monoclinic zirconium oxide (space group P2$_1$/c), complex of a substitutional Cl impurity at the O site and a substitutional Nb impurity at the Zr site, charge -1, spin 1/2, on the O site with 3 Zr at a mean 2.09 Å, about C1 symmetry, nucleus: Zr with 7 O at 2.06 to 2.30 Å, 3.4 Å from the atom with the most spin / DD-PBE0 on HSE06 geometries (remark: not checked against measurements; the sign means little, as η is near 1) / ⁹¹Zr quadrupole coupling constant C$_Q$: -22.9 MHz
ordered Hf$_{0.5}$Zr$_{0.5}$O$_2$ (space group Pc), complex of a substitutional Y impurity at the Zr site and interstitial H, polar orthorhombic phase, Hf and Zr in alternate (001) planes, charge -1, spin 1/2, about C1 symmetry, nucleus: Zr with 7 O at 2.05 to 2.25 Å, 3.53 Å from the atom with the most spin / HSE06 hybrid DFT (remark: not checked against measurements; this charge is never the stable one) / ⁹¹Zr quadrupole coupling constant C$_Q$: -22.5 MHz / electric field gradient asymmetry parameter: 0.41